formula & symmetry & observed & theory & elastic Debye temperature [K] \\
\hline
monoclinic BaMnSO & P21/m, no. 11 & - & PET-OMat-S (machine-learned potential) & 296.8 \\
rhombohedral PbBi2TiO6 & R3, no. 146 & - & PBEsol & 183.4 \\
tetragonal Ta2Nb & I4/mmm, no. 139 & - & PBEsol & 261.4 \\
tetragonal Nb3Cr & P4/mmm, no. 123 & - & PBEsol & 270.5 \\
rhombohedral Na2SrSnCl6 & R3, no. 146 & - & PBEsol & 184.1 \\
orthorhombic Zn2Hg2SSe2Te & Pmm2, no. 25 & - & LDA & 198.4 \\
rhombohedral SrAgIn2 & R3m, no. 160 & - & PBEsol & 191.8 \\
SrAgO2 & P4/mmm & - & PBEsol & 388.4 \\
orthorhombic GaS & Pnnm, no. 58 & GaS (hexagonal, P63/mmc): Debye temperature 215 K & PET-OMAD-S (machine-learned potential) & 274.8 \\
triclinic Li2Sr2BrCl5 & P1, no. 1 & - & PBEsol & 207.2 \\
orthorhombic PtSnS & Pca21, no. 29 & - & PBEsol & 320.7 \\
ZnZrPbO5 & P-1 & - & PBEsol & 377.1 \\